With r2SCAN, we obtain for the (010) Zr4AlC2 surface (space group Cmcm) (terminated by a half layer of Zr over Zr) a mean tensile surface stress (τ11 + τ22)/2 of 0.3 N/m.

Calculations on the (10-14) Eu2PI surface (space group R-3m) (terminated by Eu over PI) with r²SCAN+rVV10 yield a mean tensile surface stress (τ11 + τ22)/2 of 0.3 N/m.

Calculations on the (110) Remeika phase La3Rh4Sn13 surface (terminated by a half layer of Rh2Sn over 3 Sn) with r2SCAN yield a mean tensile surface stress (τ11 + τ22)/2 of 0.0 N/m.

With r²SCAN+rVV10, we obtain for the (101) Sn3Te2S surface (space group Immm) (terminated by Sn over Te) a mean tensile surface stress (τ11 + τ22)/2 of 0.0 N/m.

With r2SCAN, we obtain for the (001) CaRh2P2 surface (space group I4/mmm) (terminated by a half layer of Ca over P) a mean tensile surface stress (τ11 + τ22)/2 of 2.6 N/m.

With r2SCAN, we obtain for the (010) CuScW2O8 surface (space group P-1) (terminated by a half layer of Cu over O) a mean tensile surface stress (τ11 + τ22)/2 of 0.3 N/m.

With r2SCAN, we obtain for the (101) Ca4YS5 surface (space group I4/mmm) (terminated by a half layer of S over Ca, S, Ca, S and Y) a mean tensile surface stress (τ11 + τ22)/2 of 0.5 N/m.

Calculations on the (20-1) Sr2ScIrO6 surface (space group C2/m) (terminated by a half layer of Sc over 2 O) with r2SCAN yield a mean tensile surface stress (τ11 + τ22)/2 of 0.0 N/m.

Calculations on the (100) Ca3Au2Bi2 surface (space group Cmmm) (terminated by Ca3Au2Bi2 over Ca3Au2Bi2) with r²SCAN+rVV10 yield a mean tensile surface stress (τ11 + τ22)/2 of 0.3 N/m.

Calculations on the (0001) surface of YIr3B2 (space group P6/mmm) (ending in half a plane of YB2 over 3 Ir) with r2SCAN yield a mean tensile surface stress (τ11 + τ22)/2 of -1.2 N/m.

With r2SCAN, we obtain for the (0001) Sr6Pd2Au surface (space group P-31m) (terminated by a half layer of Au over 3 Sr) a mean tensile surface stress (τ11 + τ22)/2 of -0.2 N/m.

With r2SCAN, we obtain for the (100) surface of Sm3Os (space group Pnma) (ending in 2 Sm over Os) a mean tensile surface stress (τ11 + τ22)/2 of 1.3 N/m.

Calculations on the (100) ZrSnS3 surface (space group Pnma) (terminated by Sn over S (out of ZrS), S, Zr (out of ZrS) and S) with r²SCAN+rVV10 yield a mean tensile surface stress (τ11 + τ22)/2 of 0.1 N/m.

With r2SCAN, we obtain for the (100) surface of NbNi4Rh (space group F-43m) (ending in half a plane of Rh over 2 Ni) a mean tensile surface stress (τ11 + τ22)/2 of 1.5 N/m.

Calculations on the (100) NbPd3Zn2 surface (space group P4/mmm) (terminated by a half layer of NbZn2 over 3 Pd) with r2SCAN yield a mean tensile surface stress (τ11 + τ22)/2 of 2.3 N/m.

Calculations on the (010) Cd(NH3)2B6O10N2H6 surface (space group Fdd2) (terminated by H over N) with r²SCAN+rVV10 yield a mean tensile surface stress (τ11 + τ22)/2 of 0.1 N/m.